Q: What does DFT-r2SCAN give for intermetallic La₂Pd₃InGa₄ (P4̄m2)?
A: The absorptive part of the interband relative permittivity at 0.5 eV is 82, the absorptive part of the interband relative permittivity at 0.75 eV is 43, the absorptive part of the interband relative permittivity at 1 eV is 30, the absorptive part of the interband relative permittivity at 1.25 eV is 25, the absorptive part of the interband relative permittivity at 1.5 eV is 20 and the absorptive part of the interband relative permittivity at 2 eV is 16.

Task: estimate the DFT-r2SCAN result for ordered Zr₀.₆Ti₀.₄ (C2/c).
Answer: absorptive part of the interband relative permittivity at 0.5 eV 65, absorptive part of the interband relative permittivity at 0.75 eV 70, absorptive part of the interband relative permittivity at 1 eV 51, absorptive part of the interband relative permittivity at 1.25 eV 41, absorptive part of the interband relative permittivity at 1.5 eV 35 and absorptive part of the interband relative permittivity at 2 eV 27

Q: What does r2SCAN+U give for the radium yttrium chromium oxide Ra₂YCr₃O₈ (P4/mmm)?
A: The absorptive part of the interband relative permittivity at 3 eV is 1.6 and the absorptive part of the interband relative permittivity at 5 eV is 3.7.

Q: What does DFT-r2SCAN give for Ag₈SeS₂ (C2/m)?
A: The absorptive part of the interband relative permittivity at 0.5 eV is 6.9, the absorptive part of the interband relative permittivity at 0.75 eV is 10, the absorptive part of the interband relative permittivity at 1 eV is 15, the absorptive part of the interband relative permittivity at 1.25 eV is 13, the absorptive part of the interband relative permittivity at 1.5 eV is 13 and the absorptive part of the interband relative permittivity at 2 eV is 12.

Q: What does r2SCAN+rVV10 give for Pd5AlI2 (I4/mmm)?
A: The absorptive part of the interband relative permittivity at 3 eV is 9.5 and the absorptive part of the interband relative permittivity at 5 eV is 5.5.

Q: What does DFT-r2SCAN give for intermetallic YRh₄Bi (F4̄3m)?
A: The absorptive part of the interband relative permittivity at 0.5 eV is 143, the absorptive part of the interband relative permittivity at 0.75 eV is 100, the absorptive part of the interband relative permittivity at 1 eV is 48, the absorptive part of the interband relative permittivity at 1.25 eV is 51, the absorptive part of the interband relative permittivity at 1.5 eV is 50 and the absorptive part of the interband relative permittivity at 2 eV is 24.

Task: estimate the DFT-r2SCAN result for the strontium gold germanide SrAu₂Ge (Cmcm).
Answer: absorptive part of the interband relative permittivity at 0.5 eV 24, absorptive part of the interband relative permittivity at 0.75 eV 35, absorptive part of the interband relative permittivity at 1 eV 32, absorptive part of the interband relative permittivity at 1.25 eV 31, absorptive part of the interband relative permittivity at 1.5 eV 19 and absorptive part of the interband relative permittivity at 2 eV 17

Task: estimate the DFT-r2SCAN result for intermetallic NiZn₁₅ (P6̄m2).
Answer: absorptive part of the interband relative permittivity at 3 eV 25 and absorptive part of the interband relative permittivity at 5 eV 2.9